Calculated properties

Al1 N1 (space group F-43m, No. 216), at 6 GPa
functional: LDA
effective mass of electrons: 0.37 m0

YAl3O6 (space group R-3)
functional: HSE06
effective mass of electrons: 0.43 m0

C3H6N8 (space group P-1), at 1.5 GPa
functional: LDA
remark: doubtful
effective mass of electrons: 4.26 m0

Pb1 S2 Sn1 (space group Amm2, No. 38)
functional: optB88-vdW
effective mass of electrons: 0.22 m0

face-centered cubic Kr
functional: r²SCAN+D3(BJ)
effective mass of electrons: 0.47 m0
experiment: electron mass 0.5 m_e (solid, from Wannier series of methyl iodide impurity, impurity absorption spectra)

Ag3 F1 O4 S1 (space group P-43m, No. 215), (001) plane strained biaxially by -1.2%
functional: r²SCAN
effective mass of electrons: 0.43 m0

C4H4I2ZnN2 (space group Imma, No. 74)
functional: optB88-vdW
effective mass of electrons: 1.56 m0

ordered CdS0.25Se0.5Te0.25 (space group P-4m2, No. 115), +0.5% [001] uniaxial strain
functional: r²SCAN
effective mass of electrons: 0.10 m0

hexagonal LiO
functional: AM05
effective mass of electrons: 0.89 m0

C1 S14 (space group R-3m, No. 166), at 0.5 GPa
functional: LDA
effective mass of electrons: 0.60 m0

Ca5 Mg1 S1 Te5 (space group Cm, No. 8), (100) plane strained biaxially by +1.5%
functional: AM05
remark: doubtful
effective mass of electrons: 0.39 m0

H1 Mg1 P1 Ra1 (space group P3m1, No. 156)
functional: GGA-PBEsol
effective mass of electrons: 0.32 m0

ordered SrTe0.25Se0.75 (space group I4/mmm, No. 139)
functional: MS0
effective mass of electrons: 0.39 m0

N2 Sr1 Zr1 (space group I-42d, No. 122), at 4.5 GPa
functional: r²SCAN-L
effective mass of electrons: 0.68 m0

Ge1 O2 S2 Sr2 (space group C2/m, No. 12)
functional: PBEsol+D3
remark: doubtful
effective mass of electrons: 1.07 m0

Na2 S3 Si1 (space group C2/m, No. 12)
functional: GGA-PBEsol
effective mass of electrons: 0.72 m0

monoclinic Ba2BiTaO6
functional: HSE06
effective mass of electrons: 0.49 m0

Hf1 Pb1 S3 (space group R3c, No. 161), (0001) plane strained biaxially by -2.4%
functional: r²SCAN
effective mass of electrons: 0.40 m0

C1 Si1 (space group P3m1, No. 156), -2% [1-100] uniaxial strain
functional: PBEsol+D3(BJ)
effective mass of electrons: 0.35 m0
experiment: unstrained C1 Si1 (phase not stated): electron mass 0.6 m_e

C10H10O4Te2 (space group P-1), at 0.5 GPa
functional: HSE06+D3
effective mass of electrons: 1.19 m0

K1 Li1 P1 Rb1 (space group P63mc, No. 186)
functional: LDA
remark: doubtful: it relaxed to a cell whose proportions differ from the given one's by over 8%
effective mass of electrons: 0.19 m0

N2O (space group Pnma), +3.38% shear strain between [001] and [100]
functional: mTASK
remark: doubtful: the result may have an error that comes from the set-up or the analysis
effective mass of electrons: 6.03 m0

As1 Cd1 P1 (space group C2, No. 5), in the CdSbP lattice
functional: GGA-PBEsol
remark: doubtful: the gap is so narrow that the bands may be inverted
effective mass of electrons: 0.12 m0

Ge1 S1 Se1 (space group I212121, No. 24)
functional: GLLB-SC
effective mass of electrons: 0.72 m0

Ag2 Cl6 In1 Na1 (space group R3, No. 146)
functional: r²SCAN
effective mass of electrons: 0.42 m0

ordered Rb0.75K0.25InBiH (space group R3m, No. 160), in the Rb3KIn4Sb4H4 lattice
functional: HSE06
effective mass of electrons: 0.05 m0

Be1 Cd1 O4 Sn1 (space group I-4, No. 82)
functional: GGA-PBEsol
effective mass of electrons: 0.25 m0

KMg4Bi3 (space group P4/mmm)
functional: TM
remark: doubtful: the gap is so narrow that the bands may be inverted
effective mass of electrons: 0.39 m0

Ge2 N2 O1 (space group Cmc21, No. 36), applied [100]–[010] shear of +1.12%
functional: LDA
effective mass of electrons: 0.32 m0

ordered In0.1Ga0.1Al0.8As0.4P0.6 (space group Pm, No. 6), (001) plane strained biaxially by -1.5%
functional: GLLB-SC
remark: doubtful
effective mass of electrons: 0.34 m0

F6 In1 Tl1 (space group R-3, No. 148), in the InRhF6 lattice
functional: N12-SX
effective mass of electrons: 0.54 m0

Mn1 O3 Sr2 (space group C2/c, No. 15), (001) plane strained biaxially by -2%
functional: r²SCAN
remark: not the ground state
effective mass of electrons: 0.79 m0